First-principles data

compound & symmetry & system & theory & result \\
\hline
Ca$_2$BiF(001) slab & P2$_1$/c & 10.3 Å film & r²SCAN+D3(BJ)-ATM & CBM depth below vacuum 2.32 eV \\
Ta$_5$CN$_4$ & P-6m2 & - & SevenNet-0 (machine-learned potential) & Voigt–Reuss–Hill shear modulus 139.4 GPa; Young's modulus E in the Hill approximation 364.1 GPa; C$_{11}$ 468.5 GPa; C$_{12}$ 195.7 GPa; C$_{13}$ 206.1 GPa; C$_{33}$ 718.8 GPa \\